First-principles data

Calculations on KLa2Cl7 in Cmmm with r2SCAN+rVV10 yield a nearest-neighbour bond length d(La–Cl) of 2.78 angstrom and a nearest-neighbour bond length d(K–Cl) of 3.72 angstrom.
Calculations on P on Ge's site next to P on Ge's site in diamond-cubic Ge in Fd-3m with HSE (remark: shallow levels aren't counted) yield a highest stable charge state of 2 e and a min. stable charge state of 0 e.
Calculations on the (101) surface of Ga2GeTe in I-42d (ending in half a plane of Te over Ga, from the bulk band edges) with HSE yield a valence band maximum below the vacuum level of 5.26 eV.
With HSE, we obtain for F on O's site in AgCd2AlO4 in I-42m a (1+/0) thermodynamic transition level above the valence band edge of 1.34 eV and a (1+/0) thermodynamic transition level below the conduction band edge of 0.02 eV.